{"compound": "orthorhombic SnHfO₄", "space_group": "Cmmm", "system": "uniaxial strain ∥ [010]: +2%", "method": "MACE-MPA-0 (machine-learned potential)", "energy relative to the unstrained cell [meV/atom]": 5.376, "uniaxial stress, positive in tension [GPa]": 6.693}
{"compound": "Mg2Zn3O5", "space_group": "R3m", "system": "at 1.5 GPa", "method": "PBEsol", "lattice constant a [Å]": 3.221, "lattice constant c [Å]": 39.16, "density [g/cm³]": 4.598, "mean distance to the nearest neighbour [Å]": 1.963, "shortest distance from Zn to its first shell of neighbours [Å]": 1.964, "longest distance from Zn to its first shell of neighbours [Å]": 1.978}
{"compound": "CdI2-type PtSe₂", "system": "at a pressure of 2 GPa", "method": "vdW-DF-cx", "lowest optical phonon at the zone centre (negative if imaginary) [cm⁻¹]": 172.4}
{"compound": "hexagonal Ga₂InHg₃C₃", "space_group": "P-62m", "method": "PBEsol", "calculated band gap [eV]": 0.00}